RPBE on r2SCAN geometries gives In_Ni in a-Ni50Zr50 (mean across local environments, one per site) (remark: the same calculation in r2SCAN missed its lab check; a learned potential made the glass; only 1 site gave a value; sites were chosen for an easy hop of the host's atom) a relative activation energy for vacancy hopping vs Ni (barrier difference less binding) of -0.44 eV.